Calculations on a 2D form of Mg2PBr with RPBE yield a computed band-gap energy of 0.97 eV.